Simulation summary

According to r²SCAN, Ni3Zr4As8 (P-4m2, #115) has a mean Bader basin volume (Zr) of 13.8 Å³, a mean Bader basin volume (Ni) of 12.1 Å³ and a mean Bader basin volume (As) of 20.5 Å³.

At the r2SCAN+rVV10 level, PdPuI6 (C2/m) shows a hole density of states mass of 6.8 m_e, an effective density of valence states at 300 K of 4.4e+20 per cm³ and a distance to the next valence band of its spin of 0.04 eV.

According to r2SCAN+rVV10, HgNaBr3 (P-1, #2) has an energy above hull of 36 meV/atom, a cohesive energy of 2.27 eV/atom, a density of 5.14 g/cm³ and a formation energy with spin-orbit coupling of -1.005 eV/atom.

At the GW (G0W0 from r2SCAN) level, PtNiO3 (R-3, #148) shows a theoretical least direct gap of 3.03 eV, a theoretical band gap with spin-orbit coupling of 2.96 eV, a quasiparticle weight at valence top of 0.71 and a quasiparticle weight at conduction bottom of 0.72.

According to r²SCAN, Sc2H4S (R-3m, #166) has an electrons per atom (filled shells, Sc 3d) of 1.8, a band centre from the Fermi level (filled shells, Sc 3d) of -4.87 eV, an electrons per atom (filled shells, H 1s) of 1.2, a band centre from the Fermi level (filled shells, H 1s) of -5.67 eV, an electrons per atom (filled shells, S 3p) of 4.8 and a band centre from the Fermi level (filled shells, S 3p) of -4.80 eV.

According to r²SCAN, IrCoY2Si4 (Amm2, #38) has a unscreened plasma energy of free electrons of 4.70 eV, a least unscreened plasma energy over polarisations of 2.55 eV, a lowest plasmon of 17.93 eV, a plasmonic quality −ε1/ε2 at 633 nm of 0.06, a sunlight absorbed by an opaque piece of 43 % and a daylight through a 10 nm film of 35 %.

At the r²SCAN level, Ga4Nb3Zr2 (P2_1/c, #14) (remark: metallic, and in good metals electrons carry most of the heat) shows a bulk over shear modulus of 1.70, a longitudinal sound speed of 5.92 km/s, a transverse sound speed of 3.40 km/s, a mean sound speed of 3.78 km/s, a Debye temperature of 430 K and a minimum lattice thermal conductivity of 1.0 W/(m K).

According to r²SCAN, In2La (Fd-3m, #227) has a mean Bader basin volume (La) of 26.3 Å³ and a mean Bader basin volume (In) of 27.8 Å³.